First-principles data

| compound | symmetry | theory | result |
|---|---|---|---|
| Y3Mg3Ag2Au | P-62m | r2SCAN | main component Vzz of the EFG tensor at Y 1.44 ×10²¹ V/m²; asymmetry parameter η of the Y EFG tensor 0.84; main component Vzz of the EFG tensor at Mg 0.32 ×10²¹ V/m²; asymmetry parameter η of the Mg EFG tensor 0.61; absolute value of eQV_zz/h at the magnesium nucleus 1.54 MHz; highest zero-field quadrupole resonance frequency of the Mg nuclei 0.433 MHz |
| NaNpO4 | Cmmm | r2SCAN | main component Vzz of the EFG tensor at Na -0.47 ×10²¹ V/m²; asymmetry parameter η of the Na EFG tensor 0.36; absolute value of eQV_zz/h at the sodium nucleus 1.17 MHz; highest zero-field quadrupole resonance frequency of the Na nuclei 0.599 MHz; main component Vzz of the EFG tensor at Np -132 ×10²¹ V/m²; asymmetry parameter η of the Np EFG tensor 0.58 |
| TiNb3Mn8 | Cm | r2SCAN | main component Vzz of the EFG tensor at Ti -1.65 ×10²¹ V/m²; asymmetry parameter η of the Ti EFG tensor 0.93; absolute value of eQV_zz/h at the titanium nucleus 9.83 MHz; highest zero-field quadrupole resonance frequency of the Ti nuclei 1.91 MHz |
| Y2MgCu2 | C2/c | r2SCAN | main component Vzz of the EFG tensor at Y 3.09 ×10²¹ V/m²; asymmetry parameter η of the Y EFG tensor 0.90; main component Vzz of the EFG tensor at Mg -0.80 ×10²¹ V/m²; asymmetry parameter η of the Mg EFG tensor 0.63; absolute value of eQV_zz/h at the magnesium nucleus 3.86 MHz; highest zero-field quadrupole resonance frequency of the Mg nuclei 1.09 MHz |
| FeRh2Se4 | Cm | r2SCAN | main component Vzz of the EFG tensor at Fe -8.18 ×10²¹ V/m²; asymmetry parameter η of the Fe EFG tensor 0.84 |
| InPuF6 | Fm-3m | r2SCAN+U | main component Vzz of the EFG tensor at In -1.52 ×10²¹ V/m²; asymmetry parameter η of the In EFG tensor 0.00; absolute value of eQV_zz/h at the indium nucleus 28.3 MHz; highest zero-field quadrupole resonance frequency of the In nuclei 4.72 MHz; main component Vzz of the EFG tensor at F 9.34 ×10²¹ V/m²; asymmetry parameter η of the F EFG tensor 0.01 |
| CrFe4Pd15 | P4/mmm | r2SCAN | main component Vzz of the EFG tensor at Cr -1.26 ×10²¹ V/m²; asymmetry parameter η of the Cr EFG tensor 0.00; absolute value of eQV_zz/h at the chromium nucleus 4.57 MHz; highest zero-field quadrupole resonance frequency of the Cr nuclei 2.29 MHz |
| La2NIBr2 | C2/m | r2SCAN+rVV10 | main component Vzz of the EFG tensor at N 1.80 ×10²¹ V/m²; asymmetry parameter η of the N EFG tensor 0.20; absolute value of eQV_zz/h at the nitrogen nucleus 0.890 MHz; highest zero-field quadrupole resonance frequency of the N nuclei 0.712 MHz; main component Vzz of the EFG tensor at I 5.99 ×10²¹ V/m²; asymmetry parameter η of the I EFG tensor 0.32 |
| La3Pt4Ga2 | C2/m | r2SCAN | main component Vzz of the EFG tensor at Ga 7.97 ×10²¹ V/m²; asymmetry parameter η of the Ga EFG tensor 0.13; absolute value of eQV_zz/h at the gallium nucleus 33.0 MHz; highest zero-field quadrupole resonance frequency of the Ga nuclei 16.5 MHz |
| Ti2WCo | P4/mmm | r2SCAN | main component Vzz of the EFG tensor at Co -3.94 ×10²¹ V/m²; asymmetry parameter η of the Co EFG tensor 0.00; absolute value of eQV_zz/h at the cobalt nucleus 40.1 MHz; highest zero-field quadrupole resonance frequency of the Co nuclei 8.58 MHz |
| La2OS2 | Cmc21 | r2SCAN | main component Vzz of the EFG tensor at O 2.11 ×10²¹ V/m²; asymmetry parameter η of the O EFG tensor 0.64; absolute value of eQV_zz/h at the oxygen nucleus 1.30 MHz; highest zero-field quadrupole resonance frequency of the O nuclei 0.366 MHz |
| CsTc(PO4)2 | R-3 | r2SCAN | main component Vzz of the EFG tensor at Cs 6.75 ×10²¹ V/m²; asymmetry parameter η of the Cs EFG tensor 0.00; absolute value of eQV_zz/h at the cesium nucleus 0.560 MHz; highest zero-field quadrupole resonance frequency of the Cs nuclei 0.120 MHz; main component Vzz of the EFG tensor at Tc 11.5 ×10²¹ V/m²; asymmetry parameter η of the Tc EFG tensor 0.00 |
| La2Pd2AsP | P-6m2 | r2SCAN | main component Vzz of the EFG tensor at La -0.85 ×10²¹ V/m²; asymmetry parameter η of the La EFG tensor 0.00; absolute value of eQV_zz/h at the lanthanum nucleus 4.25 MHz; highest zero-field quadrupole resonance frequency of the La nuclei 0.910 MHz; main component Vzz of the EFG tensor at As -7.18 ×10²¹ V/m²; asymmetry parameter η of the As EFG tensor 0.00 |
| Au2ZnAl | P4mm | r2SCAN | main component Vzz of the EFG tensor at Zn -4.01 ×10²¹ V/m²; asymmetry parameter η of the Zn EFG tensor 0.00; absolute value of eQV_zz/h at the zinc nucleus 11.8 MHz; highest zero-field quadrupole resonance frequency of the Zn nuclei 3.55 MHz; main component Vzz of the EFG tensor at Al -2.52 ×10²¹ V/m²; asymmetry parameter η of the Al EFG tensor 0.00 |
| Ru2Ge | Pnma | r2SCAN | main component Vzz of the EFG tensor at Ge 6.76 ×10²¹ V/m²; asymmetry parameter η of the Ge EFG tensor 0.12; absolute value of eQV_zz/h at the germanium nucleus 32.0 MHz; highest zero-field quadrupole resonance frequency of the Ge nuclei 5.33 MHz |
| MnPd5S | P4/mmm | r2SCAN | main component Vzz of the EFG tensor at Mn -0.16 ×10²¹ V/m²; asymmetry parameter η of the Mn EFG tensor 0.00; absolute value of eQV_zz/h at the manganese nucleus 1.28 MHz; highest zero-field quadrupole resonance frequency of the Mn nuclei 0.385 MHz; main component Vzz of the EFG tensor at S 0.67 ×10²¹ V/m²; asymmetry parameter η of the S EFG tensor 0.00 |